Calculated properties

Task: estimate the PBEsol result for a Te dopant on a Sb site (Te_Sb) in Sr2ZnSb2 in Ibam (1 in 12) (remark: doubtful: it relaxed to a cell whose proportions differ from the given one's by over 8%).
Answer: substitution energy -0.6 eV

Q: What does optB88-vdW give for Hg substituting for Cu in K2NaCuF6 in Fm-3m (1 in 4) (remark: doubtful: it includes the strain energy of another functional's geometry)?
A: The substitution energy is 1.5 eV.

Q: What does PBEsol give for a La dopant on a Sr site (La_Sr) (10-fold site) in Sr3SiO5 (strontium oxyorthosilicate) in I4/mcm (1 in 12)?
A: The substitution energy is 1.5 eV.

Q: What does HSE06 give for Cl substituting for O in La4O in R-3m (1 in 7) (remark: doubtful: it includes the strain energy of another functional's geometry)?
A: The substitution energy is 1.8 eV.

Q: What does PET-MAD-S 1.6 (machine-learned potential) give for a Nb dopant on a Hf site (Nb_Hf) in full-Heusler HfNi2Sn in Fm-3m (1 in 8)?
A: The substitution energy is 1.2 eV.

Q: What does optB88-vdW give for a P dopant on a Se site (P_Se) in Ba4SbSe2Br in I4/mmm (1 in 8)?
A: The substitution energy is 2.7 eV.

Task: estimate the PBEsol result for a Rh dopant on a Ru site (Rh_Ru) in modified-fluorite ruthenium oxide (1 in 8).
Answer: substitution energy 0.4 eV

Task: estimate the HSE06 result for Ba substituting for La in LaScGeO5 in C2/c (1 in 4).
Answer: substitution energy 3.9 eV

Q: What does r²SCAN+D3(BJ) give for a vanadium dopant on a Nb site (4-fold site) in ordered NbWS2.5Te1.5 in Pm (1 in 4)?
A: The substitution energy is 0.3 eV.

Q: What does PBEsol give for an In dopant on a Sn site (In_Sn) in SrSnGe in P3m1 (1 in 9) (remark: doubtful)?
A: The substitution energy is 0.0 eV.

Q: What does PET-OMat-S+D3(BJ) (machine-learned potential) give for Sb substituting for Se in MgAl2Se4 in I-4 (1 in 20)?
A: The substitution energy is 2.7 eV.

Task: estimate the mBEEF result for a Sn dopant on a Ga site (Sn_Ga) (site 2 of 3) in ordered Mg0.5Zn1.5LaGa2 in C222 (1 in 12) (remark: doubtful: it includes the strain energy of another functional's geometry).
Answer: substitution energy 0.2 eV

Task: estimate the LDA result for Zr substituting for Ti in SrTiIr in P4/nmm (1 in 8) (remark: doubtful: it includes the strain energy of another functional's geometry).
Answer: substitution energy 0.0 eV

Task: estimate the r2SCAN result for a Sn dopant on a Sb site (Sn_Sb) in Au3Sb2 in Ibam (1 in 12).
Answer: substitution energy -0.3 eV

Task: estimate the HSE06 result for a Ge dopant on a P site (Ge_P) in H2MnPCO6 in C2/m (1 in 4).
Answer: substitution energy 4.5 eV

Q: What does HSE06 give for a B dopant on a C site (B_C) in BaCF in C2/m (1 in 8)?
A: The substitution energy is 2.5 eV.

Q: What does r2SCAN give for a Ga dopant on a Zn site (Ga_Zn) (3-fold site) in Sr2PdZn5 in P2_1/m (1 in 20)?
A: The substitution energy is -0.4 eV.

Q: What does LDA give for a S dopant on an O site (S_O) (next to 1 Al) in Ca3Al2O6 (C3A) in I4/mmm (1 in 30) (remark: doubtful: it includes the strain energy of another functional's geometry)?
A: The substitution energy is 3.7 eV.

Q: What does OFR2 give for Bi substituting for Al in NiAs-type AlAs in P63/mmc (1 in 18)?
A: The substitution energy is 1.7 eV.

Q: What does MS-PBEl give for In substituting for Cd in CdHg2Zn2S5 in R3m (1 in 4) (remark: doubtful: it includes the strain energy of another functional's geometry)?
A: The substitution energy is 0.7 eV.

Q: What does SG4 give for Ga substituting for Zn in Mg6ZnAl in C2/m (1 in 4)?
A: The substitution energy is -0.2 eV.

Q: What does PET-MAD-S 1.6 (machine-learned potential) give for an In dopant on a Mg site (In_Mg) (4-fold site) in beta′-Mg9Si5 (1 in 18)?
A: The substitution energy is 0.6 eV.

Q: What does HSE06 give for a N dopant on a S site (N_S) (site 2 of 3) in NbW2S3Te3 in Cm (1 in 9) (remark: doubtful: it includes the strain energy of another functional's geometry)?
A: The substitution energy is 1.7 eV.

Task: estimate the LDA result for a S dopant on a Se site (S_Se) (site 4 of 4) in ordered Cd0.375Zn0.625Se0.5Te0.5 in R3m (1 in 12) (remark: doubtful: it includes the strain energy of another functional's geometry).
Answer: substitution energy -0.3 eV

Task: estimate the r2SCAN result for substitutional Sn (Sn_W) (14-fold site) in A15 wolfram (1 in 32).
Answer: substitution energy 2.0 eV

Task: estimate the r2SCAN result for I substituting for Se (next to 3 Ag, 1 Bi and 2 Sb) in Ag2BiSbSe4 in Imma (1 in 16).
Answer: substitution energy 0.7 eV

Q: What does mBEEF give for an Al dopant on a Zn site (Al_Zn) in Mg2SnZnO4 in Pmm2 (1 in 4) (remark: doubtful: it includes the strain energy of another functional's geometry)?
A: The substitution energy is -2.0 eV.

Q: What does PBEsol give for a Cr dopant on a Fe site (Cr_Fe) in Fe4PtPd in F-43m (1 in 16) (remark: doubtful)?
A: The substitution energy is 0.1 eV.

Task: estimate the rev-vdW-DF2 result for In substituting for Al (next to 6 Al, 6 Ni and 2 Pt) in PtNi2Al3 in Pmmm (1 in 12) (remark: doubtful: it includes the strain energy of another functional's geometry).
Answer: substitution energy 1.5 eV

Q: What does PET-MAD-S 1.6 (machine-learned potential) give for an In dopant on a Nb site (In_Nb) (6-fold site) in Nb3B2 in P4/mbm (1 in 18)?
A: The substitution energy is 3.6 eV.

Q: What does optB86b-vdW give for La substituting for Ca in CaC6 in P63/mmc (1 in 8) (remark: doubtful: it includes the strain energy of another functional's geometry)?
A: The substitution energy is -0.4 eV.

Task: estimate the HSE06 result for C substituting for Ge (site 2 of 2) in SnGe2Si5 in Pmm2 (1 in 8) (remark: doubtful: it includes the strain energy of another functional's geometry).
Answer: substitution energy 1.9 eV